| compound | symmetry | functional | result |
|---|---|---|---|
| ZnAgSr2 | P4/mmm | SG4 | min. optical phonon freq. at Γ (imag. as negative) 59.05 cm-1 |
| Cs2SbO3F | I4mm | DFT-r2SCAN | min. optical phonon freq. at Γ (imag. as negative) 74.47 cm-1; mean electronic dielectric constant ε∞ 3.475; long-wavelength index of refraction (isotropic average) 1.864; Δn (ne − no) -0.159 |